Calculated properties

r²SCAN gives a dilute Re solute in Zr3NbC4 (R-3m) a heat of solution of Re of 1.21 eV, a heat of solution of Re at saturation of 1.33 eV and a change of volume by one atom of Re of -3.5 Å³.
r²SCAN gives dilute-limit Re incorporation in Hf4N5 (I4/m) a heat of solution of Re of 1.72 eV, a heat of solution of Re at saturation of 1.72 eV and a change of volume by one atom of Re of -3.6 Å³.